clean NiAl(110) slab, surface Al atom (bonded to 6 Ni and 2 Al, and to N of the adsorbate; 0.2 Å above the adsorbate-free surface's top heavy atom; one of 2 alike) beside reacted SiH(NMe2)3 (split into C6H18N3Si (on Al and Ni) and H (on Ni)), adsorbate coverage of 1.08 per nm²
functional: r²SCAN ΔSCF on r²SCAN+rVV10 geometries
remark: its lab check passed, but had no case like this; its calibration, in a metal, may not carry over; other products may be lower
Al 2p3/2 XPS peak position on a Fermi-referenced binding-energy scale calibrated with one measured line: 72.86 eV

clean α-Al2O3(0001) surface, surface Al atom (bonded to 3 O, and to C of the adsorbate; 0.4 Å above the adsorbate-free surface's top heavy atom) beside intact adsorbed GaMe3, adsorbate coverage of 0.73 per nm²
functional: HSE06 ΔSCF on r²SCAN+rVV10 geometries
remark: its lab check passed, but had no case like this; its calibration, in a metal, may not carry over; at best metastable, as a reacted form is lower
Al 2p3/2 core-electron binding energy (CEBE) from the adsorbate-free substrate's vacuum level on a scale anchored to one measured line: 78.60 eV

bare AlN(10-10), surface Al atom (bonded to H and 3 N; 0.1 Å above the adsorbate-free surface's top heavy atom) beside reacted SiH4 (split into SiH3 (on N) and H (on Al)), coverage 1.08 per nm²
functional: PBEsol ΔSCF on r²SCAN+rVV10 geometries
remark: its lab check passed, but had no case like this; its calibration, in a metal, may not carry over; other products may be lower
Al 2p3/2 core-electron binding energy (CEBE) from the adsorbate-free substrate's vacuum level on a scale anchored to one measured line: 77.95 eV

clean RuAl(110) slab, surface Al atom (bonded to 6 Ru and 4 Al, and to Cl of the adsorbate; level with the adsorbate-free surface's top heavy atom) beside reacted AlMeCl2 (split into CH3AlCl (on Ru) and Cl (on Al and Ru)), adsorbate coverage of 1.00 per nm²
functional: PBEsol ΔSCF on r²SCAN+rVV10 geometries
remark: its lab check passed, but had no case like this; its calibration, in a metal, may not carry over; other products may be lower
Al 2p3/2 XPS peak position on a Fermi-referenced binding-energy scale calibrated with one measured line: 72.46 eV

β-Si3N4(0001) with 6.0 NH2 and 6.0 NH per nm², Al atom (in CH5AlN; bonded to N and C, and to 3 N of the surface) of the adsorbed product of the step N-AlMe2* + NH3 → N-AlMe(NH2)* + CH4 (earlier: AlMe3 monomer binds at N-H and loses Me as CH4), coverage 0.67 per nm²
functional: PBEsol ΔSCF on r²SCAN+rVV10 geometries
remark: its lab check passed, but had no case like this; its calibration, in a metal, may not carry over; the product may have lower forms
Al 2p3/2 core-electron binding energy (CEBE) from the adsorbate-free substrate's vacuum level on a scale anchored to one measured line: 76.90 eV

dried a-SiO2 slab with a free OH coverage of 1.4 nm⁻² and strained Si exposed at the surface, Al atom (in C4H10Al; bonded to 2 C, and to O of the surface) of reacted AlEt3 (split into C4H10Al (on O) and C2H5 (on Si)), adsorbate coverage of 0.69 per nm²
functional: PBEsol ΔSCF on r²SCAN+rVV10 geometries
remark: its lab check passed, but had no case like this; one small patch, and a learned potential made the glass; the surface is metastable, as it has a lower form; its calibration, in a metal, may not carry over; other products may be lower
Al 2p3/2 core-electron binding energy (CEBE) from the adsorbate-free substrate's vacuum level on a scale anchored to one measured line: 79.28 eV